OFR2 predicts that cubic ordered Ta₀.₅Nb₀.₅Al₂ (F-43m, cubic) has a formation energy from the elements of -0.25 eV per atom. LDA predicts that hexagonal lead tantalum oxide (Pb₄Ta₂O₉) (P6₃/m, hexagonal) (remark: doubtful: it includes the strain energy of another functional's geometry) has a formation energy from the elements of -2.22 eV per atom. rMS-RPBEl gives monoclinic TeOBr₂I₂ (C2/m, monoclinic) (remark: doubtful: it includes the strain energy of another functional's geometry) a formation energy from the elements of -0.08 eV per atom. HSE06 gives hexagonal cadmium tantalum aluminum boride (Cd₂TaAlB₈) (P6/mmm, hexagonal) a formation energy from the elements of 0.02 eV per atom. HSE06 predicts that rhombohedral iron aluminum hydride (FeAlH₆) (R-3, rhombohedral) has a formation energy from the elements of 0.17 eV per atom. PBEsol predicts that cubic CaYAgIn intermetallic (F-43m, cubic) has a formation energy from the elements of -0.43 eV per atom. HSE06 gives tetragonal SrHg₂Sn₂ intermetallic (I4/mmm, tetragonal) a formation energy from the elements of -0.34 eV per atom. HSE06 gives hexagonal InSc₄GeC₂ (P-6m2, hexagonal) a formation energy from the elements of -0.74 eV per atom. MS-B86bl predicts that tetragonal silver copper gold arsenide (Ag₄CuAu₃As₄) (I-42m, tetragonal) (remark: doubtful: it includes the strain energy of another functional's geometry) has a formation energy from the elements of 0.10 eV per atom. LDA predicts that tetragonal beryllium mercury sulfide (BeHgS₂) (P-4m2, tetragonal) has a formation energy from the elements of -0.67 eV per atom. HSE06 predicts that LiFeZr2O6 (R3) has a formation energy from the elements of -2.81 eV per atom. SCAN predicts that hexagonal silver gold aluminum oxide (AgAuAl₂O₄) (P-6m2, hexagonal) has a formation energy from the elements of -2.22 eV per atom.